Computed values

crystal	system	method	remark	quadrupole interaction constant C_Q of the ⁷¹Ga nucleus [MHz]	η$_{Q}$
amorphous In-Ga-Zn oxide (In:Ga:Zn = 1:4:1)	Ga atom (neighbours O at 1.81, 1.85 and 1.86 Å; H at 1.62 Å; nearest metal Ga at 2.95 Å; 1.62 Å from the defect) at an O vacancy holding two H (charge 0; as two H on metals; the missing O was bonded to 3 Ga and 1 Zn; nearest metals Ga at 1.7 Å, Ga at 2.0 Å, Ga at 2.4 Å, Zn at 2.7 Å and Ga at 3.5 Å)	r2SCAN	such values missed their lab check; a learned potential made the glass	-16.8	0.70
non-crystalline In-Ga oxide of metal composition In:Ga = 1:2	Ga atom (bonded to 4 O; 3.80 Å from the defect) at interstitial H (charge +1; as a hydroxyl; nearest metals Ga at 2.5 Å, Ga at 2.7 Å, Ga at 2.7 Å, In at 2.7 Å and Ga at 3.3 Å)	r2SCAN	such values missed their lab check; a learned potential made the glass	10.3	0.75